{"compound": "Ag2BeGeO4", "space_group": "I-4", "system": "300 K", "method": "r2SCAN meta-GGA", "phonon thermal conductivity along the a axis [W/(m K)]": 1.9, "lattice contribution to the b-axis thermal conductivity [W/(m K)]": 1.9, "LTC along the c-axis [W/(m K)]": 1.3}
{"compound": "LiPdIn2", "space_group": "Fm-3m", "method": "r2SCAN meta-GGA", "r.m.s. band velocity at the Fermi level [×10⁶ m/s]": 1.14, "ω_log [meV]": 9.5, "ħω̄_2 [meV]": 15, "λ⟨ω²⟩ [meV²]": 84, "phonon energy ħω where cumulative λ(ω) reaches λ/2 [meV]": 9.0, "energy of the highest-frequency phonon mode [meV]": 41}
{"compound": "Y2Pd2O7", "space_group": "Fd-3m", "method": "r2SCAN meta-GGA", "isochoric specific heat capacity (298 K) [J/g·K]": 0.408}
{"compound": "BaSrMgAs2", "space_group": "Cmc2_1", "method": "r2SCAN meta-GGA", "powder SHG coefficient [pm/V]": 10.7, "largest second-harmonic generation d coefficient for all-parallel polarisations [pm/V]": 15.8, "Miller's rule coefficient Δ [pm/V]": 0.033}
{"compound": "cubic Lu2O3", "method": "r2SCAN meta-GGA", "single-axis rms displacement u_rms (Lu, 298 K) [Å]": 0.060, "single-axis rms displacement u_rms (O, 298 K) [Å]": 0.072}
{"compound": "BaNb2N4", "space_group": "Cc", "method": "HSE06 hybrid DFT", "ion-clamped dielectric constant": 5.50, "refractive index n": 2.35, "double refraction": 0.184, "below-gap reflectance": 0.162, "electronic polarizability volume [Å³ per formula unit]": 19.4}
{"compound": "BaCaAgBi", "space_group": "F-43m", "method": "r2SCAN+rVV10", "E_above_hull [meV atom⁻¹]": 130, "atomization energy per atom [eV atom⁻¹]": 3.23, "crystal density [g cm⁻³]": 6.41, "energy of formation including the spin-orbit interaction [eV atom⁻¹]": -0.682}
{"compound": "ZnSc2F8", "space_group": "C2/m", "method": "r2SCAN meta-GGA", "static dielectric constant": 8.8}